When Ba2HfOS3 (space group No. 71) (biaxially strained by +0.5% in the (001) plane) is calculated with hybrid DFT (HSE06), the calculated band gap is 2.64 eV.